1. amorphous SiO2 with 4.1 OH per nm², reaction O-[C5H13O2Si]* + HfCp2Me2 → O-Hf(C5H5)2Me* + [C5H13O2Si]Me (HfCp2Me2 = bis(cyclopentadienyl)dimethylhafnium) at a full inhibitor layer of trimethoxy(propyl)silane (bound by Si(nPr)(OMe)3 + H* → SiC5H13O2* + CH4O; 2.8 per nm²), 1.45 nm² cell: r2SCAN+rVV10 (remark: not checked against measurements; from a constrained structure, not a true saddle; one patch of a glass that a learned potential made; the slab has a lower form) E_TS relative to the separated reactants 2.60 eV, reaction barrier from the adsorbed state 3.20 eV